Computed values

At the r²SCAN level, tetragonal LiAgAl₂Te₄ [I-42m, No. 121] (remark: doubtful) shows an electron effective mass of 0.20 m₀.

According to LDA, cubic Sr₆ZrO₈ [Fm-3m, No. 225] has an electron effective mass of 0.47 m₀.

According to rev-vdW-DF2, orthorhombic SrSbNO₂ [Ima2, No. 46] has an electron effective mass of 0.78 m₀.

At the HSE06 level, In4AlSb5 [R3m] shows an electron effective mass of 0.03 m₀.